First-principles data

Na2SeS (space group P63mc)
functional: HSE06
E_f: -0.9 eV per atom

InPtTi2 (space group P4/mmm)
functional: r²SCAN
remark: doubtful: it includes the strain energy of another functional's geometry
E_f: -0.6 eV per atom

CdZnCuMgSe4 (space group I-4)
functional: BEEF-vdW
E_f: -0.6 eV per atom

Cd5MgS5Se (space group P3m1)
functional: PBEsol
E_f: -0.7 eV per atom

CrMoB2 (space group Amm2)
functional: TPSS
remark: doubtful: it includes the strain energy of another functional's geometry
E_f: -0.5 eV per atom

Al2In4PN5 (space group P3m1)
functional: PBEsol
E_f: -0.2 eV per atom

tin(II) selenide (space group I4/m)
functional: rVV10
E_f: -0.3 eV per atom
experiment: SnSe (Pnma): formation enthalpy -88.7 kJ/mol

La2In (space group I4/mmm)
functional: PET-OMat-S (machine-learned potential)
E_f: -0.3 eV per atom

ScRu2RhB2 (space group Cmmm)
functional: HSE06
remark: doubtful: it includes the strain energy of another functional's geometry
E_f: -0.7 eV per atom

TiSi2O6 (space group P-31m)
functional: LAK
E_f: -3.0 eV per atom

ZrIn2Al (space group I4/mmm)
functional: PET-OMat-S (machine-learned potential)
E_f: -0.3 eV per atom

Pt3Ti2ZrGeSi2 (space group Cm)
functional: WC
remark: doubtful: it includes the strain energy of another functional's geometry
E_f: -1.0 eV per atom

NiPtIrTi (space group Pmmm)
functional: MACE-MPA-0 (machine-learned potential)
E_f: -0.7 eV per atom

ZnIrSr2C (space group P4/mmm)
functional: MS0
remark: doubtful: it includes the strain energy of another functional's geometry
E_f: -0.1 eV per atom

Mo2W2S7Se (space group P3m1)
functional: TM
remark: doubtful: it includes the strain energy of another functional's geometry
E_f: -0.9 eV per atom

Al2PBi (space group I-42d)
functional: r²SCAN
E_f: -0.3 eV per atom

CuHfGeSi (space group P4/nmm)
functional: HSE06
E_f: -0.5 eV per atom

Mg3Zn5S5Se3 (space group P3m1)
functional: r²SCAN
E_f: -1.2 eV per atom

Pd5MgP (space group P4/mmm)
functional: MS-B86bl
E_f: -0.6 eV per atom

Bi2LuO4Cl (space group P4/mmm)
functional: PBEsol+D3
remark: doubtful: it includes the strain energy of another functional's geometry
E_f: -2.1 eV per atom

WPtCu (space group P4/nmm)
functional: PBEsol
E_f: -0.2 eV per atom

PdPtHfSc (space group F-43m)
functional: HSE06
remark: doubtful: it includes the strain energy of another functional's geometry
E_f: -1.1 eV per atom

SnAgLu2 (space group Fm-3m)
functional: r²SCAN
E_f: -0.5 eV per atom

ZrRb2ClI5 (space group I4mm)
functional: mBEEF
E_f: -1.6 eV per atom

Ga3Cd3As3SeS2 (space group Cm)
functional: BEEF-vdW
E_f: -0.5 eV per atom

MgPSe3 (space group R-3)
functional: rVV10
E_f: -0.6 eV per atom

BiPbAu (space group F-43m)
functional: RPA@r2SCAN
E_f: 0.0 eV per atom

YScCu (space group I4mm)
functional: OFR2
E_f: -0.1 eV per atom

ZrSeTe (space group C2/m)
functional: N12
remark: doubtful: it includes the strain energy of another functional's geometry
E_f: -1.0 eV per atom

Pb2ZnMgBr8 (space group C2/m)
functional: r2SCAN+D3(BJ)
E_f: -1.3 eV per atom

CuLi2AsS4 (space group I-42m)
functional: r²SCAN
E_f: -0.7 eV per atom

TaRhIrAl (space group Pmmm)
functional: r²SCAN
E_f: -0.7 eV per atom